DFT results

* intermetallic TaMo (Cmmm, no. 65), (100) surface plane, 6.5 Å thick: r²SCAN vacuum work function 3.84 eV
* Pb6S5Se (C2/m, no. 12), (100) surface plane, 6.3 Å thick: GGA-PBE vacuum work function 4.05 eV
* intermetallic PtCdPb (P4/nmm, no. 129), (100) surface plane, 7.1 Å thick: GGA-PBE vacuum work function 4.00 eV
* copper silicide Cu3Si, (100) slab, thickness of about 7 Å, with substitution of the outermost Cu by Zn: LDA vacuum work function 4.38 eV
* SnHfS2Se2, freestanding sheet: GGA-PBEsol vacuum work function 6.11 eV
* ordered SnSe0.5Te0.5 (R-3m, no. 166), (11-20) surface plane, 6.5 Å thick: GGA-PBEsol vacuum work function 4.32 eV
* Cu3Au-type Au3Pd, (111) surface plane, 7.1 Å thick: GGA-PBE vacuum work function 5.24 eV
* TiHfS2Se2 (Pm, no. 6), freestanding sheet, 1 monolayer: WC (remark: doubtful) vacuum work function 5.51 eV
* hexagonal PbPt, (10-10) surface plane, 7.5 Å thick: GGA-PBE vacuum work function 3.96 eV
* AlBN2, (010) film, about 10 Å thick (on the ordered crystal's own axes), with In for the outermost Al: GGA-PBE vacuum work function 4.10 eV
* gallium phosphide GaP, (0001) slab, thickness of about 13 Å, with substitution of the outermost Ga by In: r²SCAN vacuum work function 4.98 eV
* intermetallic HfNb2 (P-3m1, no. 164), (11-20) surface plane, 9.4 Å thick: GGA-PBEsol vacuum work function 4.50 eV
* intermetallic TiCo2Hg (Fm-3m, no. 225), (110) surface plane, 6.4 Å thick: r²SCAN vacuum work function 4.58 eV
* SnSb2Te4, neutral Sb-on-Sn antisite in a sheet, 28-atom cell: vdW-DF vacuum work function 4.07 eV
* hafnium zirconium nitride HfZr2N3 (Immm, no. 71), (001) surface plane, 19.3 Å thick: GGA-PBEsol vacuum work function 2.94 eV
* MnPSeS2, freestanding sheet: GGA-PBE (remark: not the ground state; doubtful) vacuum work function 4.90 eV